We ran HSE on SrGeN [P4/nmm] and found that its cell volume per atom is 18.5 Å^3/atom.
We ran HSE on TaNbRu2Co2Pt2 [Pmmm, #47] (1 + 1 superlattice) and found that its average DOS within approximately ±0.4 eV of the Fermi level is 0.317 states/eV per atom.
We ran LDA (VWN) on CrMoO$_{4}$ [R3m] (superlattice period 1 + 1) and found that its average DOS within approximately ±0.4 eV of the Fermi level is 0.132 states/eV per atom.
We ran GGA-PBEsol on MnFe [Pm-3m] and found that its net magnetization is 1.52 μB per atom.
When Nb$_{2}$NiRu [Pmmm] (superlattice period 3 + 3) is calculated with r²SCAN, the average DOS within approximately ±0.4 eV of the Fermi level is 0.980 states/eV per atom.
We ran PBEsol0 on tetragonal perovskite BaTiO$_{3}$ and found that its calculated bandgap is 4.00 eV. Experimentally, it has a band gap of 3.4 eV (bulk).
We ran DFT-LDA on AlB2-type YSi$_{2}$ and found that its average DOS within approximately ±0.4 eV of the Fermi level is 0.520 states/eV per atom.
When CaYS$_{2}$ [P4/mmm] is calculated with MACE-MPA-0 (machine-learned potential), the second-order elastic constant C$_{44}$ is 35.78 GPa, the maximum zone-centre phonon frequency ω$_{max}$ of the modelled cell is 257.7 cm-1, the Poisson's ratio (Hill) is 0.233, the aggregate compressional wave velocity V$_{P}$ is 6.151 km s⁻¹, the transverse acoustic velocity v$_{T}$ in polycrystalline form is 3.631 km s⁻¹ and the elastic Debye temperature θ$_{D}$ is 427.4 K.
When MoFeIr$_{2}$ [P4/mmm] is calculated with r²SCAN, the cell volume per atom is 13.5 Å^3/atom.
We ran MS-PBEl on Hf2Zr2CuZnGa2 [R-3m] (2 + 2 superlattice) and found that its calculated bandgap is 0.00 eV.
When ordered Mg$_{0.5}$Zn$_{0.5}$CN$_{2}$ [R-3m] (superlattice period 2 + 2) is calculated with r²SCAN, the electron effective mass is 1.15 m0.
We ran r²SCAN on ordered Ba$_{0.5}$Sr$_{0.5}$Sb$_{2}$ [P-1] (superlattice period 2 + 2) and found that its crystallographic density D$_{x}$ is 5.710 g/cm³, its mean distance to the closest neighbouring atom is 3.104 Å, its lattice parameter a is 5.092 Å, its b-axis lattice constant is 8.707 Å, its c-axis length is 9.508 Å and its average nearest-neighbor distance around Sr (CN = 10) is 3.610 Å.
We ran SevenNet-0 (machine-learned potential) on LaPdGa2Si [Imm2] and found that its cell volume per atom is 19.5 Å^3/atom.
When BaSrCa2Ag2 [Amm2] (1 + 1 superlattice) is calculated with r²SCAN, the enthalpy of formation is -0.15 eV/atom.
We ran GGA-PBEsol on GdInO$_{3}$ [P3m1] (superlattice period 1 + 1) (remark: doubtful) and found that its m$_{h}$* (harmonic average over directions) is 0.950 m0.
We ran r²SCAN on AgCuCoSn [Pmmm] and found that its lattice parameter a is 3.504 Å, its b-axis lattice constant is 3.960 Å, its c-axis length is 4.254 Å, its crystallographic density D$_{x}$ is 9.820 g/cm³, its mean distance to the closest neighbouring atom is 2.644 Å and its average nearest-neighbor distance around Ag (CN = 12) is 2.768 Å.
When WPtPd [Imm2] is calculated with r²SCAN, the cell volume per atom is 15.1 Å^3/atom.
When MgPt$_{2}$In [P4/mmm] is calculated with RPA@r2SCAN, the enthalpy of formation is -0.73 eV/atom.
When SrAgAu$_{4}$ [P-6m2] is calculated with r²SCAN, the crystallographic density D$_{x}$ is 12.77 g/cm³, the mean distance to the closest neighbouring atom is 2.892 Å, the lattice parameter a is 5.630 Å, the c-axis length is 4.660 Å and the average nearest-neighbor distance around Ag (CN = 6) is 2.838 Å.
When BaCu$_{3}$Si [P4/nmm] is calculated with r²SCAN, the lattice parameter a is 6.213 Å, the c-axis length is 4.913 Å, the crystallographic density D$_{x}$ is 6.234 g/cm³, the mean distance to the closest neighbouring atom is 2.578 Å and the average nearest-neighbor distance around Ba (CN = 16) is 3.327 Å.
We ran WC on BeHgSi$_{2}$As$_{4}$ [I-4] (remark: doubtful: it includes the strain energy of another functional's geometry) and found that its enthalpy of formation is -0.07 eV/atom.
We ran GGA-PBEsol on TiCu$_{2}$Al [P4/mmm] and found that its enthalpy of formation is -0.20 eV/atom.
We ran LAK on Fe6RuIr [P-6m2] (1 + 1 superlattice) and found that its average DOS within approximately ±0.4 eV of the Fermi level is 1.162 states/eV per atom.
We ran r²SCAN on Co$_{4}$PtNi [P6/mmm] and found that its net magnetization is 1.50 μB per atom.
We ran HSE on CoSi$_{2}$ [I4/mcm] and found that its average DOS within approximately ±0.4 eV of the Fermi level is 0.237 states/eV per atom.
When Ca$_{2}$Ag$_{3}$Ga [R-3m] is calculated with DFT-LDA (remark: doubtful: it includes the strain energy of another functional's geometry), the enthalpy of formation is -0.35 eV/atom.
When Ca$_{2}$LaGeN [P4/mmm] is calculated with GGA-PBEsol, the second-order elastic constant C$_{33}$ is 160.8 GPa, the second-order elastic constant C$_{44}$ is 48.91 GPa, the Poisson's ratio (Hill) is 0.192, the aggregate compressional wave velocity V$_{P}$ is 5.606 km s⁻¹, the transverse acoustic velocity v$_{T}$ in polycrystalline form is 3.461 km s⁻¹ and the elastic Debye temperature θ$_{D}$ is 402.6 K.
When ordered ZrTe$_{0.5}$Se$_{0.5}$S [P2/m] (superlattice period 2 + 2) is calculated with rev-vdW-DF2, the enthalpy of formation is -1.41 eV/atom.
We ran MS-B86bl on Sr2Rh [Fm-3m] and found that its average DOS within approximately ±0.4 eV of the Fermi level is 0.708 states/eV per atom.
We ran r²SCAN on NbMo$_{2}$Co$_{3}$ [P-6m2] and found that its average DOS within approximately ±0.4 eV of the Fermi level is 0.980 states/eV per atom, its spin polarization P close to the Fermi level is -22.31 % and its largest atomic spin magnetic moment is 1.129 Bohr magnetons.
We ran r2SCAN+rVV10 on Cr3Ge [Pm-3n] and found that its enthalpy of formation is 0.05 eV/atom.
We ran PET-OMAD-S (machine-learned potential) on LaScPd$_{2}$InGa [P2/m] (superlattice period 1 + 1) and found that its cell volume per atom is 20.6 Å^3/atom.